r2SCAN+rVV10 with HSE06 band edges gives the point defect Li_{Sr} in rock salt SSr in Fm-3m an emission FWHM at 300 K for electron capture in charge state 0 of 0.41 eV.
r2SCAN with HSE06 band edges gives the point defect Zr_{Sc} in Ga5O12Sc3 in Ia-3d (remark: further charges may be stable) an emission FWHM at 300 K for hole capture in charge state 0 of 0.60 eV.